Simulation summary

B_S in free-standing monolayer 1T-HfS2 by r²SCAN+rVV10 (remark: a shallow level, mostly set by the cell's size; depends on the cell's size; such values missed their lab check) => (+1/0) defect level above the top of the valence band 1.37 eV, (+1/0) defect level below the bottom of the conduction band 0.26 eV, (+1/0) charge transition level relative to the vacuum level -5.34 eV